Simulation summary

| formula | symmetry | case | theory | remark | net moment [μB per atom] |
|---|---|---|---|---|---|
| B2 USb(110) | - | 13.0 Å film | PBEsol | - | 1.45 |
| CoNi3Cu4 | R3m | (11-20) surface, 6.2 Å film | r2SCAN | - | 0.52 |
| MnAu4Zn3 | P4/mmm | - | WC | not the ground state | 0.52 |
| CoAgCu | C2/m | - | HSEsol | doubtful: the cells may be in different spin or electronic states, so their differences needn't come from the stated change | 0.68 |